{"compound": "the reaction Si3H8* → SiH3SiH2* + SiH3* on Co/Si-terminated CoSi(100)", "method": "harmonic transition-state theory on RPBE//rev-vdW-DF2", "remark": "it probably has a faster way to split", "log10 of the backward rate constant in s⁻¹ (300 °C, per site at unit coverages)": 7.1, "log10 of the reaction probability per collision from the gas (300 °C)": 0.0}
{"compound": "H-passivated Si(100)-2×1 with each dimer atom bonded to one H", "system": "inhibitor layer of butylphosphonic acid (bound by BuPO3H2 + H* → PC4H10O3* + H2), slab cell with a surface area of 1.18 nm²", "method": "ωB97M-V//r²SCAN+rVV10", "remark": "r2SCAN+rVV10 missed its lab check on layers' densities and losses; this layer may not form", "reaction energy per added molecule (from 5.1 to 5.9 per nm²) [eV]": 0.71}
{"compound": "shorted FeCAP made of (111)-oriented Pca21 Hf₀.₅Zr₀.₅O₂ and Ru(0001) electrodes", "system": "6 cation planes thick, ordered alloy, hcp Ru strained to fit the film, abrupt single-domain model, polarization counted from cubic fluorite, with 1/4 O removed for each outermost cation at its top interface, polarized away from the top interface", "method": "r²SCAN+rVV10", "remark": "not checked against measurements", "out-of-plane polarization in the film's middle as a share of the bulk's [%]": 111}
{"compound": "substrate-free ZrO₂ film with a thickness of 5 cation layers, cut parallel to the (111) plane of the polar Pca21 crystal", "system": "polar direction c, 46 Å² surface cell with 1 F⁻ attached to the positive face and 1 O exchanged for F on the negative face", "method": "r²SCAN on r²SCAN+rVV10 geometries", "remark": "not checked against measurements", "surface energy (mean of both faces, relative to the crystal and free HF and H2O at 0 K) [J/m²]": 0.8, "energy relative to the bulk monoclinic (P21/c) phase and free HF and H2O at 0 K [meV per cation]": 272.6, "energy of the crystal that it was cut from relative to the bulk monoclinic (P21/c) phase [meV per cation]": 50.0, "energy change from the bare film (per pair of charges put on the faces, taking up HF and giving off H2O, negative if favorable) [eV]": -3.250, "vacuum level at the polarization's positive face minus that at its negative face [eV]": 0.35}